Calculated properties

Calculations on monoclinic K₆Zn₃O (potassium zinc oxide) (#12) (at the lattice parameters of K₆Hg₃O) with DFT (r2SCAN) yield a N(E) within ~0.2 eV of EF of 0.426 states/eV per atom.

With SOGGA, we obtain for cubic LiBa₂TiO₆ (lithium barium titanium oxide) (#225) (remark: doubtful: a missing or small moment may come from starting with too little spin, or none) a N(E) within ~0.2 eV of EF of 1.271 states/eV per atom and a max. atomic spin moment ms of 0.000 μB.

Calculations on tetragonal intermetallic Mn₄Pt₃Ni (#123) with DFT (r2SCAN) yield a N(E) within ~0.2 eV of EF of 0.245 states/eV per atom, a DOS spin polarization near EF of 0.57 % and a max. atomic spin moment ms of 4.161 μB.

Calculations on monoclinic Zr₂SSe₂Te (#6) (+2.4% [001] uniaxial strain) with rVV10 yield a N(E) within ~0.2 eV of EF of 0.128 states/eV per atom, a strain energy of 4.235 meV per atom and an applied uniaxial stress (σ > 0 for tension) of 2.061 GPa.